[PBEsol] Sn2Ta2O7 (C2/m): highest Γ-point phonon frequency of the simulation cell = 815.6 cm-1
[r2SCAN] orthorhombic CdHg2Se3 (#36): highest Γ-point phonon frequency of the simulation cell = 184.6 cm-1